Compound  Case  Functional  Remark  Shift in the O K-edge absorption threshold with respect to the same atom without the defect [eV]  Centre-of-gravity shift of the O K-edge absorption spectrum with respect to the same atom in the defect-free cell [eV]
low-density a-InGaZnO₄ (ρ = 5.53 g/cm³)  O atom (of a hydroxyl; neighbours Ga at 1.92 Å (which has 4 O), Zn at 1.96 Å (4 O), Zn at 2.39 Å (5 O); H at 0.974 Å; 0.97 Å from the defect) at interstitial H (charge +1; as a hydroxyl; nearest metals Zn at 2.3 Å, Ga at 2.4 Å, Zn at 2.8 Å, Zn at 2.9 Å and Zn at 3.1 Å)  r2SCAN with a full core hole  such values missed their lab check; a learned potential made the glass  1.81  0.64